Computed values

1. Zr4S3SeTe4 (P3m1): rVV10 D_calc 5.195 g cm⁻³, mean NN distance 2.725 Å, cell parameter a 3.872 Å, length of lattice vector c 25.86 Å, ⟨d⟩ from the Zr site to its 6 NNs 2.783 Å
2. sodium thiophosphate (Na₃PS₄) (Pmn2₁): HSE06 D_calc 1.817 g cm⁻³, mean NN distance 2.298 Å, cell parameter a 8.438 Å, cell parameter along the b axis 7.289 Å, length of lattice vector c 6.782 Å, ⟨d⟩ from the Na site to its 4 NNs 2.787 Å; vs experimental value: Na3PS4 (cubic, I-43m): density 2.2 g/cm³ (approximate value)